Calculations on TlCuF3 (space group I4/mcm, #140) with r2SCAN+rVV10 yield a maximum on-site magnetic moment of 0.73 μB, a magnetic polarization J of 0.00 T and an energy by which FM order is favored over the best competing order of -58 meV per magnetic atom.
Calculations on AgRuF6 (space group R-3, #148) with r2SCAN+rVV10 yield a maximum on-site magnetic moment of 1.56 μB, a magnetic polarization J of 0.00 T and an energy by which FM order is favored over the best competing order of -3 meV per magnetic atom.